| crystal | space group | experimental value | theory | result |
|---|---|---|---|---|
| Ag2 Hg1 S1 Sn1 Te3 | Cm, monoclinic | - | HSE06 | calculated lowest direct bandgap 0.53 eV; calculated Eg (with SOC) 0.37 eV |
| Li4 S4 Ti1 | I-42m, tetragonal | - | HSE06 | calculated lowest direct bandgap 3.90 eV |
| Cd1 Hg1 Te2 | P-4m2, tetragonal | - | r2SCANh | calculated lowest direct bandgap 0.75 eV; mass density 6.73 g/cc |
| Tl2HfBr6 (thallium hafnium bromide) | R-3, rhombohedral | - | HSE06 | calculated lowest direct bandgap 4.10 eV; calculated Eg (with SOC) 3.96 eV |
| Ca1 F6 Mn2 | P4_2/mnm, tetragonal | - | HSE06 | calculated lowest direct bandgap 5.42 eV |
| BaTaO2N (barium tantalum oxynitride) | P4/mmm, tetragonal | - | HSE06 | calculated lowest direct bandgap 1.55 eV |
| Sr3Ga2O6 | R-3 | - | HSE06 | calculated lowest direct bandgap 4.47 eV; calculated Eg (with SOC) 4.45 eV; mass density 4.63 g/cc; E_compound − E_competing phases 45 meV/atom |
| AgTaWO6 | R3 | - | HSE06 | calculated lowest direct bandgap 3.21 eV; calculated Eg (with SOC) 3.00 eV |
| Ba2Si5N8 | Pmn21 | optical gap = 3.98 eV (approximate) | HSE06 | calculated lowest direct bandgap 4.16 eV; mass density 4.65 g/cc; E_compound − E_competing phases -18 meV/atom |
| Ag2 Al2 S1 Te3 | C2, monoclinic | - | HSE06 | calculated lowest direct bandgap 2.16 eV; calculated Eg (with SOC) 2.03 eV |
| Cu2 Ni1 O3 | Pmmn, orthorhombic | - | r2SCAN | calculated lowest direct bandgap 1.16 eV |
| rock-salt-derived Mg2NbN3 | C2/m, monoclinic | - | PBEsol | calculated lowest direct bandgap 1.18 eV |